compound & system & functional & remark & work function of the surface without the monolayer [eV] \\
\hline
bare Nb(110) & ordered monolayer of the carboxylic acid C11H5F17O2 (R-COOH → RCOO* + ½ H2, R = 1H,1H,2H,2H-perfluorodecyl), 3.72 molecules per nm², 2 per cell & BEEF-vdW on rev-vdW-DF2 geometries & not checked against measurements & 4.67 \\
bare (110)-oriented RuO$_{2}$ surface & ordered monolayer of the alcohol C8H18O (R-OH → RO* + H*, R = octyl, H* on a surface anion), 2.55 molecules per nm², 1 per cell & optB88-vdW on rev-vdW-DF2 geometries & not checked against measurements; r2SCAN+rVV10's magnetism here may be an artefact; noisy by about 0.05 eV & 5.75 \\